Calculated properties

Compound; Space group; System; Method; Result
Au2In; Amm2, #38; -; vdW-DF; volume 21.8 Å³ per atom
ZrVC2; P4/mmm, #123; -; r2SCAN; "density of states within about 0.2 eV of the Fermi level 0.472 states/eV per atom; mean Fermi velocity 4.129 10⁵ m/s"
Mg4AlNbO8; I-4, #82; -; PBE; "lattice constant a 7.210 Å; lattice constant c 6.943 Å; density 3.175 g/cm³; mean distance to the nearest neighbour 1.863 Å"
CdMnS2; Cm, #8; +1.6% uniaxial deformation along [100]; PET-OMat-S+D3(BJ) (machine-learned potential); "energy relative to the unstrained cell 0.760 meV/atom; uniaxial stress, positive in tension 0.683 GPa"